Calculated properties

BaPdLiZn (R3m)
functional: DFT-LDA
average DOS within approximately ±0.4 eV of the Fermi level: 0.574 states/eV per atom

Bi1 In1 Mg1 (F-43m)
functional: SG4
longitudinal acoustic velocity (polycrystalline average): 2.957 km/s
isotropic aggregate V_S: 1.434 km/s
Θ_D (elastic): 157.1 K